First-principles data

At the r²SCAN level, BaSr12Ag6 [Im-3] shows a cell volume per atom of 42.0 Å³/atom.
At the r²SCAN level, monoclinic intermetallic Ag5GaAl6 [C2/m, No. 12] (remark: metallic, and in good metals electrons carry most of the heat) shows a B/G of 2.80, a vl of 4.69 km s⁻¹, a vt of 2.31 km s⁻¹, an average acoustic velocity of 2.59 km s⁻¹, a θ_Debye of 303 K and a minimum lattice contribution to the thermal conductivity of 0.80 W/m-K.
According to r²SCAN, BaBeS2 [Ama2] has an energy above the convex hull of 80 meV per atom, a cohesive energy of the solid of 4.68 eV per atom and a ρ of 3.57 g cm⁻³.
At the r²SCAN level, Li2ZnGeF6 [R3] shows a me* (DOS) of 0.86 m_e, a NC (300 K) of 2e+19 per cm³, an energy offset of the second conduction band from the first of 2.37 eV, a hole effective mass mp* of 3.7 m_e, a valence band DOS mass of 14 m_e and an effective valence band density of states (300 K) of 1.3e+21 per cm³.
At the r²SCAN level, hexagonal intermetallic ScAgZn [P63/mmc, No. 194] shows an unscreened Drude ħω_p of 4.50 eV, a smallest principal value of unscreened ħω_p of 4.02 eV, a lowest plasmon energy of 11.85 eV, a plasmonic figure of merit −ε′/ε″ at 633 nm of 0.48, a solar energy absorption of an opaque layer of 37 % and a visible light transmittance of a 10 nm film of 34 %.
At the r²SCAN level, tetragonal intermetallic V4Fe3Ru [P4/mmm, No. 123] shows a spectral reflectance R(λ) at 450 nm of 54 %, a spectral reflectance R(λ) at 550 nm of 52 %, a spectral reflectance R(λ) at 633 nm of 51 % and a spectral reflectance R(λ) at 650 nm of 51 %.
At the r²SCAN level, tetragonal intermetallic IrCuZn2 [P4/mmm, No. 123] shows a product of resistivity and electron mean free path along the least favourable axis of 16.7 ×10⁻¹⁶ Ω m².
According to r²SCAN, tetragonal intermetallic Ti3VFe2 [P4/mmm, No. 123] has a NN Ti–Fe separation of 2.56 Å and a NN Ti–V separation of 2.71 Å.